Compound & Case & Functional & Remark & Oxygen-17 quadrupolar coupling C_Q [MHz] \\
\hline
amorphous InGaZnO$_{4}$ quenched at 3 K/ps & O atom (bonded to 1 In, 1 Ga and 2 Zn; 3.78 Å from the defect) at interstitial H (charge +1; as a hydroxyl; nearest metals Zn at 2.3 Å, Ga at 2.4 Å, In at 2.5 Å, In at 2.8 Å and Zn at 3.0 Å) & LAK on r2SCAN geometries & such values missed their lab check; a learned potential made the glass; includes a lasting rearrangement of the glass & -2.35 \\